Simulation summary

Calculations on orthorhombic GaAl2As3 [#44] with GFN1-xTB (tight binding) yield a bulk modulus B of 63 GPa.

Calculations on cubic NaBa2O6Cl [#225] with PBEsol yield a bulk modulus B of 94 GPa.

Calculations on orthorhombic BaSrZr2O6 [#31] with SevenNet-l3i5 (machine-learned potential) yield a bulk modulus B of 143 GPa.

Calculations on tetragonal HfZrTiGeO8 [#82] with PBE yield a bulk modulus B of 202 GPa.

Calculations on monoclinic magnesium metasilicate [#12] with SevenNet-l3i5 (machine-learned potential) yield a bulk modulus B of 119 GPa. Experimentally, MgSiO3 (perovskite, Pnma) has a bulk modulus of 245 GPa (single crystal, 295 K, aggregate value from single-crystal moduli, Brillouin scattering).

With MACE-MPA-0 (machine-learned potential), we obtain for orthorhombic Sn2SiGeO8 [#71] a bulk modulus B of 204 GPa.

With PET-OMat-S (machine-learned potential), we obtain for SiGe5N8 [I-4] a bulk modulus B of 193 GPa.

With PET-OMAD-S+D3(BJ) (machine-learned potential), we obtain for rhombohedral In4AlP3As2 [#160] a bulk modulus B of 68 GPa.

With PBE, we obtain for In2GaN3 [Cm] a bulk modulus B of 135 GPa.

With rigid-ion Morse (force field), we obtain for rhombohedral scandium aluminate [#148] a bulk modulus B of 238 GPa. In the lab, ScAlO3 (orthorhombic perovskite, Pnma) shows a bulk modulus of 218 GPa (298 K).

With PBEsol, we obtain for tetragonal Ta2VC3 [#139] a bulk modulus B of 328 GPa.

With PBE, we obtain for rhombohedral LiAg3O2 [#166] a bulk modulus B of 66 GPa.